Calculated properties

Hf2Ti2C3N (R-3m) was studied in r2SCAN+rVV10, where its N(E) within ~0.4 eV of EF equals 0.142 states/eV per atom.